Al4 Ge1 O8(001) slab (No. 12), 15.1 Å thick layer | PBEsol | surface energy γ: 1.6 J m⁻²
Cd1 S4 Zn3 (No. 156), neutral S self-interstitial, 32-atom simulation cell, with respect to the elemental phases | PBEsol | formation energy E_f: 1.8 eV
C2 Ge1 Si2 Sn1(010) slab (No. 8), 5.2 Å thick layer | PBE | density of states N(E) averaged over approximately E_F ± 0.2 eV: 0.418 states/eV per atom
Ba2 O9 Sr1 Ti3 (No. 6), N dopant on an O site (site 1 of 9), with 5.56% nitrogen | PBE | calculated largest E_g near the Fermi energy: 0.351 eV | calculated E_gap (HOMO-LUMO): 0.100 eV
H1 I1 Li2 O1(001) slab (No. 62), 6.5 Å thick layer | r²SCAN | surface energy γ: 0.2 J m⁻²
Ga3Al2P4As (R3m), (11-20) surface, 3.9 Å film | SevenNet-l3i5 (machine-learned potential) | surface energy γ: 0.6 J m⁻²
C4 Nb2 Ta1 Ti1 (No. 10), W dopant on a Ta site, 1/4 substitution | r²SCAN | density of states N(E) averaged over approximately E_F ± 0.4 eV: 0.332 states/eV per atom
Ge1 Mn1 P2 Se6 (No. 5), free-standing 2D crystal, 2 ML | LDA | largest atomic spin magnetic moment: 4.239 μB
GeSi2O6 (C2), Al substituting for Si, 25% Al | PBEsol | lattice parameter a: 8.699 Å | length of lattice vector b: 5.050 Å | unit-cell parameter c: 5.662 Å | doped-site bond distance d_avg, averaged over the 4 nearest neighbours: 1.745 Å | ΔV/V (per-atom volumes): 5.969 %
Ge2 Si1 Sn1 (No. 115) | SCAN | average volume per atom: 25 Å^3/atom
L12 Pd3Pt | PBE (remark: doubtful) | density of states N(E) averaged over approximately E_F ± 0.4 eV: 1.611 states/eV per atom
InGaMgO4 (R3m), neutral Ga vacancy, 28-atom cell | PBE | net spin magnetisation per cell: 3.001 μB | largest atomic spin magnetic moment: 0.547 μB
Hf1 S6 Ta1 Zr1 (No. 8), free-standing 2D crystal, 1 layer thick | PBE+D3(BJ) | average distance from each atom to its closest neighbor: 2.502 Å | separation of the outermost nuclei along the surface normal: 3.019 Å | lattice parameter a: 3.518 Å | length of lattice vector b: 18.34 Å
Al3 Ru2 (No. 139), neutral Al vacancy (next to 9 Al and 5 Ru), supercell size: 45 atoms | r²SCAN | mean outward relaxation of the nearest neighbours around the defect: -0.039 Å | largest atomic shift in the host crystal: 0.240 Å
S8 Sn1 Ti3 (No. 164), free-standing 2D crystal, 1 layer thick | r2SCAN+rVV10 (remark: doubtful: the gap is so narrow that the bands may be crossed or inverted) | calculated lowest direct band-gap energy E_dir: 0.080 eV
Ga1 In1 S1 Se1 (No. 160), Sb dopant on a Se site, 1/7 substitution | LDA (remark: doubtful: it includes the strain energy of another functional's geometry) | energy of substitution: 1.6 eV
CdAs2O6 (P-31m) | PBE (remark: doubtful: it includes the strain energy of another functional's geometry) | E_form: -1.0 eV/atom
As3 In4 P1 (No. 8) | PBE | calculated E_gap (HOMO-LUMO): 0.000 eV
Mo1 N3 W2 (No. 187), neutral W vacancy, 24-atom simulation cell, with respect to the elemental phases | PBEsol (remark: doubtful: it includes the strain energy of another functional's geometry) | formation energy E_f: -1.3 eV
GaBNSb (P3m1) | PET-MAD-S 1.6 (machine-learned potential) | elastic constant C44: 32.32 GPa
B2 TiOs(110) slab (No. 221), 8.7 Å thick layer | PET-OMAD-S (machine-learned potential) | surface energy γ: 2.9 J m⁻²
Ge3 Si2 Sn1 (No. 156), Al dopant on a Si site (site 2 of 2), 1/8 substitution | PW91 (remark: doubtful: it includes the strain energy of another functional's geometry) | energy of substitution: -0.2 eV
Mo1 Se2, free-standing 2D crystal | PBE | EA: 3.9 eV
TiAlN2 (P3m1), (11-20) surface, 4.7 Å film | PBEsol | calculated band gap E_g: 0.0 eV